{"formula": "vacuum-separated ZrO2 (001) slab containing 3 cation planes and constructed from the non-centrosymmetric orthorhombic structure (space group Pca2_1)", "case": "polarization along c, 1 F⁻ adsorbed on the positive surface and 1 O replaced by F on the negative surface per 27 Å² cell", "xc": "r²SCAN+rVV10", "remark": "not checked against measurements", "average bond length of 2-fold coordinated F at the positive polar surface [Å]": 2.24, "average Bader charge of 2-fold coordinated F on the positive polar surface [e]": -0.79, "average bond length of 2-fold coordinated O at the positive polar surface [Å]": 2.02, "average Bader charge of 2-fold coordinated O on the positive polar surface [e]": -1.29, "average bond length of 3-fold coordinated O at the positive polar surface [Å]": 2.14, "average Bader charge of 3-fold coordinated O on the positive polar surface [e]": -1.26}